First-principles data

| crystal | space group | system | theory | remark | result |
|---|---|---|---|---|---|
| Ru atom inserted into amorphous HfO2 | - | charge: +2, configurational average over supercells | DFT (r2SCAN) | a learned potential made the glass | Ru Bader charge, initial configuration of migration 1.09 e; total magnetisation at the starting point of the migration path 0 μB; NN distance of Ru (initial state, IS, of the migration path) 2.04 Å; strain energy of the amorphous host at the initial state of the hop 2.61 eV |
| amorphous SiO2 surface model (OH coverage = 4.1 nm⁻²) | - | band of the symmetric C-H stretch of CH3 bonded to Si (3 modes per cell) at the reacting site after the step O-H* + SiMe3(OEt) → O-SiMe3* + EtOH, computational cell 1.5 nm² in area | rev-vdW-DF2 | such values missed their lab check in r2SCAN+rVV10; one small patch, and a learned potential made the glass; the product may have lower forms | intensity-weighted band centre (harmonic) 2937 1/cm |
| I(ads) on tetragonal MoSi2(112) with Si termination and 12.1 O(ads) per nm² already present | - | slab area 1.24 × 10⁻¹⁴ cm² per cell | optB88-vdW//rev-vdW-DF2 | the same calculation in rev-vdW-DF2 missed its lab check on clean surfaces; the surface itself rearranges; the layer has a lower arrangement that the search missed; may include a further rebuilding of the surface | adsorption energy (negative values indicate binding) -2.32 eV; ΔE_ads relative to the clean surface (positive = weaker adsorption) 0.41 eV |
| reaction GeH2(SiH3)-SiH3 + HO2⁻ (aq, Ge-Si cleavage, anion O-O bond kept, SiGe cluster model) | - | 3 additional explicit water molecules, 1 M etchant, direct pathway without adduct formation | r2SCAN-D4/SMD//B3LYP-D4 | this method missed its lab check; no saddle was found, so a constrained structure stands in for it | Gibbs energy at 25 °C of transition state 1 (Ge–O formation with Ge–Si scission) with respect to the infinitely separated reactants 124.1 kJ mol⁻¹ |
| pair of neutral C and K atoms in vacuum | - | projectile: K, target: C at rest, energy: lab frame, scattering: classical, potential: repulsive part, state: lowest found | scalar-relativistic r2SCAN | not checked against measurements | cross-section for nuclear stopping at an energy of 426 eV 314 eV Å²; cross-section for nuclear stopping at an energy of 1277 eV 516 eV Å²; cross-section for nuclear stopping at an energy of 4255 eV 691 eV Å²; cross-section for nuclear stopping at an energy of 12766 eV 799 eV Å² |
| 4H-SiC | - | carbon vacancy next to a gallium-for-silicon substitution (V(C)–Ga(Si)), Si on h and C on k, m = 1 μB at charge 0, m = 0 μB at charge -1, q = 0 in a metastable configuration | r2SCAN + one-dimensional multiphonon theory with HSE06 coupling | a lower electronic state was found; from an extrapolated curve; other routes probably dominate; such values missed their lab check badly, and real capture can be far faster | hole capture cross section by direct multiphonon emission at room temperature for the defect in charge state -1 1.4e-21 cm² |
| amorphous 3:1:1 indium-gallium-zinc oxide | - | In atom (bonded to 6 O at 2.10 to 2.35 Å), no defects, quench #2 | HSE06 on r2SCAN geometries | such values missed their lab check, which had only other elements; a learned potential made the glass | ¹¹⁵In quadrupolar coupling constant C_Q -280 MHz |
| elementary step CH3CC* + O* → CH2CC* + OH* on Cu(111) | - | - | harmonic transition-state theory on rev-vdW-DF2 | this method missed its lab check on barriers | log10 of the forward rate constant in s⁻¹ at 200 °C, per site at unit coverages 7.7; log10 of the forward rate constant in s⁻¹ at 300 °C, per site at unit coverages 8.5; log10 of the forward rate constant in s⁻¹ at 400 °C, per site at unit coverages 9.0; log₁₀(k_−1/s⁻¹), reverse step, per site with θ = 1 for each reacting adsorbate, T = 300 °C 10.2 |
| reaction H2* → 2 H* on Ru(0001) precovered with 1.9 PhEt per nm² | - | 1.59 nm² cell, PhEt: ethylbenzene | rev-vdW-DF2 | not checked against measurements; an adsorbed state may be short-lived | energy of reaction with all species adsorbed separately -0.66 eV |
| ZnInGaO4 | R3m | silicon-for-zinc substitution (Si(Zn)), ordered host, 1×10²⁰ defects per cm³ in charge state +2, at 300 K, within the RTA, excluding free-carrier scattering | r2SCAN + T-matrix and Boltzmann transport | this method missed its lab check on dopants that give free carriers; the defect's scattering is probably a little low; the real, disordered material conducts heat much less well | vibrational frequency below which modes carry 50% of the phonon heat flux 1.3 THz; Λ_ph at 50% cumulative κ_ph 250 nm |
| wurtzite-type CoO(0001) surface with a bridging OH coverage of 5.7 nm⁻² (model of the native oxide of Co) | - | reaction [C5H7O2]* + HfCl4 → Cl* + [C5H7O2]HfCl3* at a full inhibitor layer of acetylacetone (enol) (bound by Hacac + OH* → C5H7O2* + H2O; 2.8 per nm²), 1.40 nm² of surface per supercell | optB88-vdW//r2SCAN+rVV10 | not checked against measurements; from a constrained structure, not a true saddle; this method nearly closes the oxide's gap | E_TS relative to the separated reactants -1.48 eV; activation energy from the adsorbed state 0.68 eV |
| nitrided SiO2/Si(001) | - | O atom (bonded to 2 Si at 1.62 to 1.63 Å with an angle of 129°; 3.4 Å from the defect's centre; 2.0 Å into the amorphous SiO2 from the interface) at a Si dangling bond (backed by three Si) with added F (charge 0; 0.6 Å into the Si from the interface) in a stack | PBEsol ΔSCF on HSE06 geometries | atoms' shifts narrowly missed their lab check; one small model of the interface | core-level shift (CLS) of O 1s from its mean binding energy inside the pristine (defect-free) amorphous SiO2 -0.27 eV; initial-state contribution to the O 1s core-level shift relative to the mean line position inside defect-free amorphous SiO2 -0.04 eV; O 1s binding energy shift arising from final-state effects, relative to the average line inside the amorphous SiO2 in the absence of the defect -0.23 eV |
| pair of neutral Li and Se atoms in vacuum | - | lowest state found, referenced to the free atoms | scalar-relativistic ωB97M-V | not checked against measurements | interatomic potential at 0.35 Å 603.4 eV; interatomic potential at 0.4 Å 443.5 eV; interatomic potential at 0.45 Å 331.7 eV; interatomic potential at 0.5 Å 249.3 eV; interatomic potential at 0.6 Å 142.7 eV; interatomic potential at 0.7 Å 84.68 eV |
| gas-phase dissociation Nb(NtBu)Br3 → NbBr3 + NtBu | - | - | ωB97M-V//ωB97X-D3(BJ) | not checked against measurements; the double hybrid and the other functionals disagree | D_0 5.47 eV |
| amorphous 1:1:2 indium-gallium-zinc oxide | - | O atom (bonded to 4 Zn at 1.94 to 2.06 Å), no defects, quench #5 | DFT (r2SCAN) | such values missed their lab check; a learned potential made the glass | C_Q(¹⁷O) 2.87 MHz; electric field gradient asymmetry parameter 0.41 |
| gas-phase dissociative ionization e⁻ + NbCl4(NHMe) → NbCl4 + NHMe⁺ (rearranged) + 2 e⁻ | - | - | B2GP-PLYP-D3(BJ)//ωB97X-D3(BJ) | not checked against measurements | thermodynamic threshold energy at 0 K 8.76 eV |
| monoclinic (P21/c) ZrO2 with Sc on 12.5% of the cation sites and Nb on 12.5% of the cation sites | - | stress-free, one quasi-random Zr24Sc4Nb4O64 cell | r2SCAN+rVV10 | - | lattice angle β 99.1 degrees; volume per cation site 34.42 Å^3 |
| a-Ga-Zn-O (cation ratio Ga:Zn = 5:1) | - | Ga atom (neighbours O at 1.83, 1.92 and 1.96 Å; H at 2.19 Å; nearest metal Ga at 2.87 Å; 1.34 Å from the defect) with the most spin in its sphere at an O vacancy holding one H (charge 0; as H on metal; the missing O was bonded to 3 Ga; nearest metals Ga at 1.3 Å, Ga at 1.7 Å, Ga at 2.8 Å, Ga at 3.3 Å and Ga at 3.5 Å) | HSE06 on r2SCAN geometries | not checked against measurements; a learned potential made the glass; this method's Ga and In couplings were 30 to 70% too small in two measured radicals; the isotropic part lacks core polarization; this form is never the stable one in HSE06 | Fermi contact term of the ⁶⁹Ga nucleus 1761 MHz; smallest-magnitude principal value of the ⁶⁹Ga hyperfine tensor 1708 MHz; ⁶⁹Ga hyperfine principal value (intermediate in magnitude) 1713 MHz; gallium-69 principal hyperfine parameter A of largest magnitude 1862 MHz |
| yttrium-doped wurtzite Al0.67Sc0.33N (16.7% of cation sites) | - | zero pressure, one Al24Sc16Y8N48 SQS, single-domain state | DFT (LDA) | not checked against measurements | piezoelectric coefficient e33 3.37 C/m²; piezoelectric coefficient e31 -0.91 C/m²; piezoelectric coefficient e15 -0.24 C/m²; effective thin-film piezoelectric coefficient e31,f -3.95 C/m² |
| the reaction Ta((CH3)3CN)(NH2)* → Ta((CH3)3CN)(NH)* + H* on N-terminated ε-TaN(10-11) | - | - | r2SCAN+rVV10//rev-vdW-DF2 | the same calculation in rev-vdW-DF2 missed its lab check; the barrier may be too low, as DFT didn't follow the whole path | barrier height from the adsorbed reactant to the transition state 1.24 eV |
| pair of neutral Ar and Ga atoms in vacuum | - | lowest state found, V(r)/(Z_1Z_2e²/4πε_0r) | scalar-relativistic r2SCAN | not checked against measurements | φ(r = 1.8 Å) 0.000976; φ(r = 2 Å) 0.000542; φ(r = 2.2 Å) 0.000299; φ(r = 2.4 Å) 0.000161; φ(r = 2.6 Å) 8.14e-05; φ(r = 2.8 Å) 3.7e-05 |
| ZnO | P63mc | I3 (T2) stacking fault on (0001), repeated every 52 Å | TASK on r2SCAN geometries | not checked against measurements | calculated E_g without the fault 2.234 eV |
| CoAl | Pm-3m | free-standing (111) slab, 3.02 nm thick,, atomic layers: 37, termination: Al on both faces | RPBE on rescaled PBEsol geometries | - | Fermi-level DOS per atom 0.405 states/(eV atom) |
| amorphous Si3N4 bearing 4.3 NH2 groups and 4.3 NH groups per square nanometer | - | surface N atom (bonded to H and Si, and to Hf of the adsorbate; 0.7 Å below the adsorbate-free surface's top heavy atom) beside reacted HfI4 (split into HfI3 (on N) and I (on Si)), 0.86 nm⁻² coverage | r2SCAN on r2SCAN+rVV10 geometries | one small patch, and a learned potential made the glass; the surface is metastable, as it has a lower form; other products may be lower | ground-state Bader charge of N -1.75 e; Bader charge on core-ionised N, counting the hole's positive charge -1.47 e |
| amorphous In-Ga-Zn oxide (In:Ga:Zn = 3:2:1) | - | In atom (bonded to 5 O at 2.05 to 2.40 Å), defect-free, quenched sample 1 | LAK on r2SCAN geometries | such values missed their lab check, which had only other elements; a learned potential made the glass | ¹¹⁵In quadrupolar coupling constant C_Q 187 MHz |
| Al2O3 on Al0.25Ga0.75N(0001) | - | O atom (bonded to 3 Al at 1.70 to 2.01 Å; 2.6 Å from the defect's centre; 2.9 Å into the amorphous Al2O3 from the interface at the N face (000-1) of Al0.25Ga0.75N) at an O vacancy (charge 0; 1.1 Å into the amorphous Al2O3 from the interface at the N face (000-1) of Al0.25Ga0.75N) in a stack | HSE06 ΔSCF | atoms' shifts narrowly missed their lab check; one small model of the interface; the glass has partly ordered; atoms move off their sites | core-level shift (CLS) of O 1s from its mean binding energy inside the pristine (defect-free) amorphous Al2O3 -0.10 eV |
| N-for-O substitution in amorphous In-Ga oxide with 2 In to every 1 Ga | - | charge +1, as N bonded to an O, with O bonded to In at 2.20 Å, In at 2.28 Å, In at 2.32 Å, and N bonded to Ga at 1.94 Å, In at 2.12 Å, In at 2.16 Å | DFT (r2SCAN) | a learned potential made the glass | r(O–N) 1.536 Å; harmonic frequency of the defect's highest localized mode with the host clamped 794 1/cm; AIM charge q(O) of that atom -0.90 e; AIM charge q(N) of that atom -0.90 e |
| aqueous Si(GeH3)(OH)2-GeH3 + OH⁻ reaction (Si–Ge cleavage, SiGe cluster model) | - | 3 additional explicit water molecules, 1 M etchant, associative mechanism | ωB97M-V/SMD//B3LYP-D4 | this method missed its lab check | relative Gibbs energy of the pre-reactive complex (25 °C, separated reactants as zero) -11.5 kJ mol⁻¹; free energy of the Si–O bond-forming transition state TS1 relative to the isolated reactants at 25 °C 37.7 kJ mol⁻¹; relative Gibbs energy of intermediate 1 (adduct, 25 °C, separated reactants = 0) -0.2 kJ mol⁻¹; relative free energy of the bond-cleaved second intermediate bearing a new group on its center (25 °C, sum of isolated reactants set to zero) -46.6 kJ mol⁻¹; ΔG(separated reactants → H-transfer TS3) at 25 °C -27.0 kJ mol⁻¹; G(product complex) − G(separated reactants) at 25 °C -110.6 kJ mol⁻¹ |
| rocksalt MgO with 1 Mg replaced by Be in a supercell of 16 formula units | - | (111) film clamped to the lattice of TiN, space group Cm, pseudocubic axes a ≤ b ≤ c | DFT-PBEsol | the same calculation in PBEsol on the r2SCAN+rVV10 structure missed its lab check | ε_∞,aa 3.20; ε^∞_bb 3.20; ε_∞ (E ∥ c) 3.20 |
| Mo3Al | Pm-3n | free-standing (100) slab, 0.93 nm thick,, 7-layer slab, Al/Mo-terminated on both sides | PBEsol + non-self-consistent spin-orbit coupling on rescaled r2SCAN geometries | - | Fermi-level DOS per atom 0.749 states/(eV atom) |
| the gas-phase ion-pair formation e⁻ + ZrCl3(OAc) → ZrCl3⁺ + OAc⁻ + e⁻ | - | - | B2GP-PLYP-D3(BJ)//ωB97X-D3(BJ) | not checked against measurements | thermodynamic threshold energy at 0 K 10.04 eV |
| Hf(NH)I2 adsorbed on Hf/N-terminated HfN(100) | - | - | rev-vdW-DF2 | the program warned about an electronic state | minimum bond length from adsorbed-species hafnium to surface nitrogen 2.10 Å; d_min(Hf_ads-Hf_surf) 3.06 Å; minimum bond length from adsorbed-species iodine to surface hafnium 3.00 Å; minimum bond length from adsorbed-species nitrogen to surface hafnium 2.14 Å; Hf-I bond length of the adsorbed species 2.93 Å; Hf-N bond length of the adsorbed species 1.97 Å |